Computed values

Compound  Space group  System  Functional  ΔE vs. the undeformed cell [meV per atom]  avg. in-plane stress (+ = tension) [GPa]
Zn3MgO4  No. 156  under biaxial strain of -1.5% in the (0001) plane  rigid-ion Morse (force field)  3.055  -2.852